First-principles data

When the WOBr + Br⁻ channel of DEA to gaseous WOBr₂ is calculated with CCSD(T)//ωB97X-D3(BJ) (remark: not checked against measurements; some of this molecule's thresholds have a large triples correction; a ground state's spin is unsure), the thermochemical onset at 0 K is 0.71 eV.
We ran PBE0-D3(BJ)//ωB97X-D3(BJ) on the gas-phase dissociative electron attachment e⁻ + InH2Ph → InHPh + H⁻ (remark: not checked against measurements) and found that its thermochemical onset at 0 K is 2.34 eV.
When the gas-phase ion-pair formation e⁻ + Ir(Me-amd)(C2H4)2 → Ir(C2H4)2⁺ + Me-amd⁻ + e⁻ (Me-amd: N,N'-dimethylacetamidinato) is calculated with B2GP-PLYP-D3(BJ)//ωB97X-D3(BJ) (remark: not checked against measurements; a ground state's spin is unsure), the thermochemical onset at 0 K is 9.45 eV.
We ran ωB97M-V//ωB97X-D3(BJ) on dissociative electron attachment to gas-phase Nb(NH₂)₄ forming NH₂⁻ and Nb(NH₂)₃ (remark: not checked against measurements) and found that its thermochemical onset at 0 K is 3.30 eV.